{"compound": "4L WSe2 (AbA/BcB/CaC/AbA)", "system": "notation starts at the bottom, capitals mark anions, charge added by symmetric dual gating, carriers thermalized at 300 K, structure kept fixed", "method": "rev-vdW-DF2", "remark": "not checked against measurements", "share of the doped holes in layer 3 from the bottom at p2D = 1×10¹³ cm⁻²": 0.45, "share of the doped holes in layer 4 from the bottom at p2D = 1×10¹³ cm⁻²": 0.22, "share of the doped holes in layer 1 from the bottom at p2D = 0.3×10¹³ cm⁻²": 0.04, "share of the doped holes in layer 2 from the bottom at p2D = 0.3×10¹³ cm⁻²": 0.26, "share of the doped holes in layer 3 from the bottom at p2D = 0.3×10¹³ cm⁻²": 0.49, "share of the doped holes in layer 4 from the bottom at p2D = 0.3×10¹³ cm⁻²": 0.21}
{"compound": "a 4-layer stack of WS2 in AbA BcB CaC AbA stacking", "system": "sites lettered from the bottom, anions in capitals, doped by two symmetric gates, carriers at 300 K, atoms held fixed", "method": "rev-vdW-DF2", "remark": "not checked against measurements", "share of the doped holes in layer 3 from the bottom at p2D = 1×10¹³ cm⁻²": 0.45, "share of the doped holes in layer 4 from the bottom at p2D = 1×10¹³ cm⁻²": 0.20, "share of the doped holes in layer 1 from the bottom at p2D = 0.3×10¹³ cm⁻²": 0.05, "share of the doped holes in layer 2 from the bottom at p2D = 0.3×10¹³ cm⁻²": 0.28, "share of the doped holes in layer 3 from the bottom at p2D = 0.3×10¹³ cm⁻²": 0.48, "share of the doped holes in layer 4 from the bottom at p2D = 0.3×10¹³ cm⁻²": 0.20}
{"compound": "4-layer stack of H-MoTe2 in AbA BcB CaC AbA stacking", "system": "notation starts at the bottom, capitals mark anions, charge added by symmetric dual gating, carriers thermalized at 300 K, structure kept fixed", "method": "rev-vdW-DF2 with spin-orbit coupling", "remark": "not checked against measurements", "share of the doped holes in layer 3 from the bottom at p2D = 1×10¹³ cm⁻²": 0.23, "share of the doped holes in layer 4 from the bottom at p2D = 1×10¹³ cm⁻²": 0.60, "share of the doped holes in layer 1 from the bottom at p2D = 0.3×10¹³ cm⁻²": 0.01, "share of the doped holes in layer 2 from the bottom at p2D = 0.3×10¹³ cm⁻²": 0.05, "share of the doped holes in layer 3 from the bottom at p2D = 0.3×10¹³ cm⁻²": 0.20, "share of the doped holes in layer 4 from the bottom at p2D = 0.3×10¹³ cm⁻²": 0.74}
{"compound": "4-layer stack of BN in Ab Bc Ab Bc stacking", "system": "notation starts at the bottom, capitals mark anions, charge added by symmetric dual gating, carriers thermalized at 300 K, structure kept fixed", "method": "rev-vdW-DF2", "remark": "not checked against measurements", "share of the doped holes in layer 3 from the bottom at p2D = 1×10¹³ cm⁻²": 0.30, "share of the doped holes in layer 4 from the bottom at p2D = 1×10¹³ cm⁻²": 0.15, "share of the doped holes in layer 1 from the bottom at p2D = 0.3×10¹³ cm⁻²": 0.55, "share of the doped holes in layer 2 from the bottom at p2D = 0.3×10¹³ cm⁻²": 0.07, "share of the doped holes in layer 3 from the bottom at p2D = 0.3×10¹³ cm⁻²": 0.31, "share of the doped holes in layer 4 from the bottom at p2D = 0.3×10¹³ cm⁻²": 0.07}
{"compound": "4-layer MoS2 slab with the stacking sequence AbA BcB AbA BcB", "system": "notation starts at the bottom, capitals mark anions, charge added by symmetric dual gating, carriers thermalized at 300 K, structure kept fixed", "method": "rev-vdW-DF2 with spin-orbit coupling", "remark": "not checked against measurements", "share of the doped holes in layer 3 from the bottom at p2D = 1×10¹³ cm⁻²": 0.35, "share of the doped holes in layer 4 from the bottom at p2D = 1×10¹³ cm⁻²": 0.12, "share of the doped holes in layer 1 from the bottom at p2D = 0.3×10¹³ cm⁻²": 0.11, "share of the doped holes in layer 2 from the bottom at p2D = 0.3×10¹³ cm⁻²": 0.43, "share of the doped holes in layer 3 from the bottom at p2D = 0.3×10¹³ cm⁻²": 0.36, "share of the doped holes in layer 4 from the bottom at p2D = 0.3×10¹³ cm⁻²": 0.10}